DFT results

We ran RPBE on rescaled r2SCAN geometries on one fluorine atom introduced into the amorphous W2C structure (in one cell, at the highest saddle of the easiest endless path, with nearby atoms W 1.98, W 2.07, W 2.11 Å away, without zero-point energy) (remark: not checked against measurements; the search's rougher settings may have chosen the wrong site or path; the chain of hops may not join up in DFT; for H in metallic glasses such barriers are mostly above the measured ones; a learned potential made the glass) and found that its activation energy of permeation (per atom, from F2 gas) is 1.39 eV.
We ran PBEsol on rescaled r2SCAN geometries on one nitrogen atom introduced into the amorphous Ir45Ta55 structure (mean over cells, without zero-point energy) (remark: not checked against measurements; for H in metallic glasses such barriers are mostly above the measured ones; a learned potential made the glass) and found that its activation energy of permeation (per atom, from N2 gas) is 0.10 eV and its activation energy of diffusion is 2.90 eV.
We ran RPBE on rescaled r2SCAN geometries on one carbon atom introduced into the amorphous Ti35Al15N50 structure (in one cell, at the highest saddle of the easiest endless path, with nearby atoms N 1.41, N 1.41, Ti 2.08, Ti 2.24, Ti 2.51 Å away, without zero-point energy) (remark: not checked against measurements; the glass itself settled at a saddle, which makes this unsure; for H in metallic glasses such barriers are mostly above the measured ones; a learned potential made the glass) and found that its activation energy of permeation (per atom, from diamond) is 2.61 eV.
We ran RPBE on rescaled r2SCAN geometries on one boron atom introduced into the amorphous Ti35Al15N50 structure (in one cell, at the highest saddle of the easiest endless path, with nearby atoms N 1.43, N 1.44, Ti 2.23, Ti 2.33, Ti 2.53 Å away, without zero-point energy) (remark: not checked against measurements; a cell of the glass isn't fully settled; the settled glass's own saddles weren't calculated, which makes the barrier unsure; for H in metallic glasses such barriers are mostly above the measured ones; a learned potential made the glass) and found that its activation energy of permeation (per atom, from α-rhombohedral B) is 2.21 eV.
When one chlorine atom introduced into the amorphous Ru37Ta37N26 structure (in one cell, at the highest saddle of the easiest endless path, with nearby atoms Ru 2.25, Ru 2.26, Ru 2.33, Ru 2.37, Ru 2.44, Ta 2.47 Å away, without zero-point energy) is calculated with RPBE on rescaled r2SCAN geometries (remark: not checked against measurements; an unconverged hop may be higher; for H in metallic glasses such barriers are mostly above the measured ones; a learned potential made the glass), the activation energy of permeation (per atom, from Cl2 gas) is 3.78 eV.
We ran PBEsol on rescaled r2SCAN geometries on one fluorine atom introduced into the amorphous Ti42C17N41 structure (in one cell, at the highest saddle of the easiest endless path, with nearby atoms Ti 2.05, Ti 2.13, Ti 2.28, Ti 2.36 Å away, without zero-point energy) (remark: not checked against measurements; for H in metallic glasses such barriers are mostly above the measured ones; a learned potential made the glass) and found that its activation energy of permeation (per atom, from F2 gas) is -2.00 eV.
We ran r²SCAN on one carbon atom introduced into the amorphous Ta50Si20N30 structure (in one cell, at the highest saddle of the easiest endless path, with nearby atoms Si 1.91, Ta 2.11, Ta 2.15, Ta 2.33, Ta 2.53 Å away, without zero-point energy) (remark: not checked against measurements; a cell of the glass isn't fully settled; the settled glass's own saddles weren't calculated, which makes the barrier unsure; for H in metallic glasses such barriers are mostly above the measured ones; a learned potential made the glass) and found that its activation energy of permeation (per atom, from diamond) is 2.32 eV.
When an extra O atom in amorphous TaB2 (in one cell, at the highest saddle of the easiest endless path, with nearby atoms Ta 1.86, Ta 1.95, B 2.19 Å away, without zero-point energy) is calculated with r²SCAN (remark: not checked against measurements; one hop may have a higher saddle; for H in metallic glasses such barriers are mostly above the measured ones; a learned potential made the glass), the activation energy of permeation (per atom, from triplet O2 gas) is 1.21 eV and the activation energy of diffusion is 3.91 eV.